{"compound": "MgCdZn4S6", "space_group": "P3m1", "method": "HLE17", "mh* (harmonic average over directions) [mₑ]": 0.831}
{"compound": "In6WO12", "space_group": "#148", "system": "+3.6% uniaxial strain along [0001], other dimensions held", "method": "TPSS", "mh* (harmonic average over directions) [mₑ]": 6.988, "energy difference ΔE with respect to the unstrained lattice [meV atom⁻¹]": 11.44, "uniaxial normal stress (compression negative) [GPa]": 8.311}
{"compound": "ScGa2AlN4", "space_group": "#6", "method": "r²SCAN", "remark": "doubtful", "mh* (harmonic average over directions) [mₑ]": 0.654}
{"compound": "Sr3Si2O7", "space_group": "#139", "method": "r²SCAN", "mh* (harmonic average over directions) [mₑ]": 1.268}
{"compound": "Sn2MgO3", "space_group": "#31", "system": "+1% biaxial strain in the (001) plane", "method": "PBEsol", "mh* (harmonic average over directions) [mₑ]": 0.502, "median optical transition energy [eV]": 3.494, "energy difference ΔE with respect to the unstrained lattice [meV atom⁻¹]": 0.520, "mean in-plane stress σ∥ (positive = tensile) [GPa]": 0.555}
{"compound": "Sn3As4", "space_group": "P-43m", "system": "at 3 GPa", "method": "r²SCAN", "mh* (harmonic average over directions) [mₑ]": 0.352}
{"compound": "N2O", "space_group": "#62", "system": "at 4 GPa", "method": "HSE06+D3", "remark": "doubtful", "mh* (harmonic average over directions) [mₑ]": 3.090}
{"compound": "K2AuCuTe2", "space_group": "#12", "method": "PBEsol", "mh* (harmonic average over directions) [mₑ]": 0.308}
{"compound": "Mg2Hg3Zn2S7", "space_group": "#160", "method": "PBEsol", "mh* (harmonic average over directions) [mₑ]": 0.289}
{"compound": "C2N2O", "space_group": "#64", "method": "r2SCAN+D4", "remark": "doubtful", "mh* (harmonic average over directions) [mₑ]": 2.135}
{"compound": "WSSe", "space_group": "P-6m2", "method": "rev-vdW-DF2", "mh* (harmonic average over directions) [mₑ]": 0.770}
{"compound": "CSe2", "space_group": "#136", "system": "at 4.5 GPa", "method": "rev-vdW-DF2", "remark": "doubtful", "mh* (harmonic average over directions) [mₑ]": 0.457}